At the HSE06 level, monoclinic scandium zirconium gallium nitride Sc2Zr4Ga3N3 (No. 15) shows a computed band gap Eg of 0.00 eV.
At the r2SCAN+rVV10 level, MgAl2Se2S2 (R-3m) shows a ratio of bulk to shear moduli (K/G) of 1.79, a longitudinal sound velocity vL of 4.58 km s⁻¹, a shear-wave speed cs of 2.59 km s⁻¹, a mean sound velocity vm of 2.88 km s⁻¹, a Debye temperature θD of 304 K and a minimal lattice thermal conductivity (k_min) of 0.68 W/mK.